{"formula": "NaIBr₂", "sg": "P6₃/mmc", "xc": "DFT-PBEsol", "conduction-band effective mass [m_e]": 0.40}
{"formula": "BaY₃Ru", "case": "(001)-oriented film, thickness t ≈ 13 Å (ordered-cell indices)", "xc": "DFT-r2SCAN", "WF [eV]": 2.74}
{"formula": "ScNi2Ga", "sg": "Fm-3m", "case": "neutral Ni-on-Sc antisite, 32-atom cell, from the pure elements", "xc": "optPBE-vdW", "E_form [eV]": 1.58}
{"formula": "SrRuNiSi₂", "sg": "I4̄m2", "case": "Cu on the Ni site, substituted fraction x = 1/5", "xc": "AM05", "density of states within about 0.4 eV of the Fermi energy [states/eV per atom]": 0.488}